First-principles data

LiZnGaGeP2S2 (space group P-421m, tetragonal) by HSE06 -> net magnetic moment 0.00 μB/atom
Li2Rh2H3 (space group Cmmm, orthorhombic) by r2SCAN -> net magnetic moment 0.00 μB/atom
Ba2InHO3 (space group P4/nmm, tetragonal) by HSE06 -> net magnetic moment 0.00 μB/atom
CuAsTe2 (space group Pnma, orthorhombic) by r2SCAN+rVV10 -> net magnetic moment 0.00 μB/atom
Zr2GeO6 (space group Pbcn, orthorhombic) by r2SCAN -> net magnetic moment 0.00 μB/atom
Mo4BS8Br3 (space group P-6) by r2SCAN+rVV10 -> net magnetic moment 0.00 μB/atom
GeS2 (space group Pbam) by r2SCAN+rVV10 -> net magnetic moment 0.00 μB/atom
SnS2 (space group P-3m1) by HSE06 -> net magnetic moment 0.00 μB/atom
SrMo2O7 (space group C2/c, monoclinic) by r2SCAN -> net magnetic moment 0.00 μB/atom
LiCaBiN2 (space group Pmmm, orthorhombic) by r2SCAN -> net magnetic moment 0.00 μB/atom
TaIrSi (space group F-43m, cubic) by r2SCAN+rVV10 -> net magnetic moment 0.00 μB/atom
GdYH2O2 (space group Pmc21, orthorhombic) by r2SCAN -> net magnetic moment 0.00 μB/atom
Ag4Bi3 (space group Immm, orthorhombic) by vdW-DF3-opt2 -> net magnetic moment 0.00 μB/atom
KNb6S8 (space group P-3, trigonal) by r2SCAN -> net magnetic moment 0.00 μB/atom
Hg2ZnTe3 (space group Cc, monoclinic) by r2SCAN -> net magnetic moment 0.00 μB/atom
Lu4Cu3ZnSn4 (space group P63/mmc, hexagonal) by r2SCAN -> net magnetic moment 0.00 μB/atom
BaSnS3 (space group Pnma, orthorhombic) by r2SCAN -> net magnetic moment 0.00 μB/atom
Ti2ON (space group R-3m, rhombohedral) by r2SCAN -> net magnetic moment 0.00 μB/atom
Pa2Fe3Co (space group R-3m, rhombohedral) by r2SCAN -> net magnetic moment 0.13 μB/atom
Li2CdZnIn2As2P2 (space group Fmm2, orthorhombic) by r2SCAN -> net magnetic moment 0.00 μB/atom
TiZn2Sn (space group P4/mmm, tetragonal) by r2SCAN -> net magnetic moment 0.00 μB/atom
Mg2VO3 (space group Immm) by r2SCAN+U -> net magnetic moment 0.00 μB/atom
vanadium pentoxide (space group P4/n, tetragonal) by r2SCAN+rVV10 -> net magnetic moment 0.00 μB/atom
KTiPtAuSb2 (space group R3m, rhombohedral) by r2SCAN -> net magnetic moment 0.00 μB/atom
Cd9Ga4Te11 (space group Pmm2, orthorhombic) by r2SCAN+rVV10 -> net magnetic moment 0.00 μB/atom
GdRu2Sb (space group Fm-3m, cubic) by r2SCAN (remark: the magnetic order is undecided) -> net magnetic moment 0.00 μB/atom
TiPd3 (space group I4/mmm, tetragonal) by PBEsol -> net magnetic moment 0.00 μB/atom
CuAuWTe4 (space group P-42c, tetragonal) by r2SCAN -> net magnetic moment 0.00 μB/atom
Hg5CdS6 (space group Cm, monoclinic) by HSE06 -> net magnetic moment 0.00 μB/atom
MgAl2HfN4 (space group Pc, monoclinic) by r2SCAN -> net magnetic moment 0.00 μB/atom
Ca2RuC18H18Br6 (space group P-3, trigonal) by r2SCAN+rVV10 -> net magnetic moment 0.00 μB/atom
BaGaO3 (space group Cmcm, orthorhombic) by r2SCAN -> net magnetic moment 0.00 μB/atom